Task: estimate the r²SCAN molecular dynamics result for the recoil ejection of H from the surface of clean Mo(110) + 21.5 H/nm² (topmost H, bonded to 2 Mo atoms of the slab, initial velocity along the outward normal, 0.84 nm² supercell, T = 0 K) (remark: this method missed its lab check on differences between elements' cohesive energies; from the kinematics of one elastic head-on hit from behind, so not a sputtering threshold).
Answer: minimum He ion energy to give the threshold recoil 4.13 eV, minimum Ne ion energy to give the threshold recoil 14.7 eV, minimum Ar ion energy to give the threshold recoil 27.7 eV, minimum Kr ion energy to give the threshold recoil 56.6 eV, minimum Xe ion energy to give the threshold recoil 87.9 eV and minimum electron energy to give the threshold recoil 1.22 keV

Task: estimate the r²SCAN molecular dynamics result for the recoil ejection of I from the surface of H-terminated Si(100)-(2×1) (initially one H per dimer atom) with 5.1 H atoms per nm² replaced by I (iodine at the very top of the slab, attached through 1 I–Si bond, recoiling perpendicularly outward, 0 K, 1.18 nm² cell) (remark: this method missed its lab check on differences between elements' cohesive energies; from the kinematics of one elastic head-on hit from behind, so not a sputtering threshold).
Answer: minimum He ion energy to give the threshold recoil 33.7 eV, minimum Ne ion energy to give the threshold recoil 8.45 eV, minimum Ar ion energy to give the threshold recoil 5.49 eV, minimum Kr ion energy to give the threshold recoil 4.18 eV, minimum Xe ion energy to give the threshold recoil 4.00 eV and minimum electron energy to give the threshold recoil 194 keV